Calculated properties

WHCl2⁻(g) → WHCl⁻(g) + Cl(g) was studied in ωB97M-V//ωB97X-D3(BJ) (remark: not checked against measurements), where its dissociation energy at 0 K equals 4.95 eV.